- tellurium disulfide (TeS2) (C2, No. 5), 2D slab, 1L: DFT (LDA) electron affinity 4.21 eV